DFT results

formula  symmetry  method  remark  formation energy [eV/atom]  measured
KGaOSe  Pmm2  MACE-MPA-0 (machine-learned potential)  -  -1.3  -
Ca2ZrTaO6  P4/mmm  r2SCAN meta-GGA  -  -3.2  -
Pb2ZnSeTe2  I4mm  DFT (PBE)  -  -0.3  -
GaB2N3  Fmm2  rVV10  -  -0.8  -
HfTaNb2N4  R-3m  DFT (PBEsol)  -  -1.4  -
Cu2GaAlO4  P-3m1  r2SCAN meta-GGA  doubtful: it includes the strain energy of another functional's geometry  -1.9  -
Sr2TiSnO6  Amm2  DFT (PBE)  -  -2.7  -
NiCu  Pm-3m  BLYP  doubtful: it includes the strain energy of another functional's geometry  0.1  -
PdNiSn2  Pmn21  PET-OMat-S (machine-learned potential)  -  -0.3  -
Ba2SmPaO6  Fm-3m  MACE-MPA-0 (machine-learned potential)  -  -3.4  -
La3MnNi2Si7  Amm2  DFT (PBE)  -  -0.7  -
AgAlOSe  Pmm2  MACE-MPA-0 (machine-learned potential)  doubtful: it includes the strain energy of another functional's geometry  -0.9  -
cuprite-type Ag2O  -  DFT-LDA  doubtful: it includes the strain energy of another functional's geometry  -0.1  formation enthalpy = -31.1 kJ/mol (298.15 K)
In2GaAlO6  P-6m2  PBE+D3(BJ)  -  -2.1  -
shandite-type Co3Sn2S2  -  SevenNet-0 (machine-learned potential)  -  -0.4  -
Ga5P3As2  R3m  PET-OMat-S (machine-learned potential)  -  -0.4  -